Computed values

Calculations on the fragmentation pathway [AlH₂(SH)]⁺ → AlH(SH) + [H]⁺ (gas phase) with ωB97M-V//ωB97X-D3(BJ) (remark: not checked against measurements) yield a 0 K dissociation energy of 7.36 eV.
With ωB97M-V//ωB97X-D3(BJ), we obtain for the gas-phase I-loss channel [TaOI]⁺ → [TaO]⁺ + I (remark: not checked against measurements; includes a large, rough spin-orbit shift) a 0 K dissociation energy of 3.07 eV.